Calculated properties

compound & space group & case & method & result \\
\hline
CrCaNaH6 & F-43m & Ni_Cr defect, 1 out of 4 & HSE & calculated width of the largest electronic gap close to E_F 3.417 eV; calculated occupied-unoccupied gap 0.000 eV; net μ_spin per cell 9.999 μ_B; maximum atom-resolved spin moment 2.969 μ_B \\
SrMg2Bi2 & P-1 & Na substituting for Sr, 1 in 5 & r²SCAN & calculated width of the largest electronic gap close to E_F 0.382 eV; calculated occupied-unoccupied gap 0.000 eV \\